Task: estimate the PBEsol ΔSCF on r2SCAN+rVV10 geometries result for a surface O atom (bonded to Si, and to In of the adsorbate; 0.1 Å above the adsorbate-free surface's top heavy atom; one of 2 alike) beside reacted In(NMe2)3 (turned into C6H20InN3 (with H2 from the slab, on O)) on OH-terminated α-cristobalite SiO₂(101) bearing 4.9 single Si–OH groups per square nanometer (at a coverage of 0.61/nm²) (remark: its lab check passed, but had no case like this; other products may be lower).
Answer: core-level O 1s binding energy (from the vacuum level of the adsorbate-free surface, calibrated to one measured line) 536.08 eV and core-level O 1s binding-energy shift (relative to the substrate's own line) -1.87 eV